DFT results

Q: What does DFT-PBEsol give for Ti3TaSi2 in Cmmm, orthorhombic?
A: The K0 is 157 GPa.

Task: estimate the optPBE-vdW result for Ga3AlP2Sb2 in Pmm2, orthorhombic.
Answer: K0 56 GPa

Q: What does PET-OMAD-S (machine-learned potential) give for AlIn3P4 in Cm, monoclinic?
A: The K0 is 69 GPa.

Task: estimate the EAM (force field) result for TiCo4Ag3 in I4/mmm.
Answer: K0 150 GPa

Task: estimate the rev-vdW-DF2 result for HgGaI in P3m1, trigonal.
Answer: K0 15 GPa

Q: What does PET-OMAD-S (machine-learned potential) give for Mg3IrAu2 in P4/mmm, tetragonal?
A: The K0 is 101 GPa.

Q: What does EAM (force field) give for Ni8AgAu in P2/m?
A: The K0 is 129 GPa.

Q: What does DFT-PBEsol give for BaSrCaF6 in Imm2, orthorhombic?
A: The K0 is 72 GPa.

Task: estimate the MACE-MPA-0+D3(BJ) (machine-learned potential) result for Sr6SiGeO2 in Imm2, orthorhombic.
Answer: K0 56 GPa

Q: What does PET-OMAD-S (machine-learned potential) give for Ag3NbSeTe3 in R3m?
A: The K0 is 23 GPa.

Task: estimate the MACE-MPA-0 (machine-learned potential) result for TaIr4Al5 in P4/mmm, tetragonal.
Answer: K0 237 GPa

Q: What does DFT-PBEsol give for RbMgBi in P4/nmm, tetragonal?
A: The K0 is 20 GPa.

Q: What does MACE-MPA-0 (machine-learned potential) give for Rb4HClBr2 in P2/m, monoclinic?
A: The K0 is 15 GPa.

Q: What does MACE-MPA-0 (machine-learned potential) give for SrCuNiZn2 in Cmcm, orthorhombic?
A: The K0 is 57 GPa.

Task: estimate the PET-MAD-S 1.6 (machine-learned potential) result for RbBiSeTe in R3m, rhombohedral.
Answer: K0 29 GPa

Q: What does DFT (LDA) give for Rh7In in Fm-3m, cubic?
A: The K0 is 281 GPa.

Q: What does HSE06+D3(BJ) give for In2S2BrI in Pmm2?
A: The K0 is 28 GPa.

Task: estimate the PET-OMat-S (machine-learned potential) result for ZnCd5Se2Te4 in P3m1, trigonal.
Answer: K0 38 GPa

Q: What does DFT-PBEsol give for AlGaSe5 in I-4, tetragonal?
A: The K0 is 26 GPa.

Q: What does MACE-MPA-0 (machine-learned potential) give for Ca3IrAl3Si2 in P-62m?
A: The K0 is 79 GPa.

Q: What does hybrid DFT (HSE06) give for In4PBi2Sb in P-4m2, tetragonal?
A: The K0 is 44 GPa.

Task: estimate the SevenNet-l3i5+D3(BJ) (machine-learned potential) result for CsN3 in P4/mmm.
Answer: K0 17 GPa
Experimentally, CsN3 (I4/mcm) has a bulk modulus of 18 GPa.

Task: estimate the DFT-PBEsol result for SiMoO5 in C2/c, monoclinic.
Answer: K0 73 GPa

Q: What does SevenNet-0 (machine-learned potential) give for NiIn2 in Fm-3m, cubic?
A: The K0 is 74 GPa.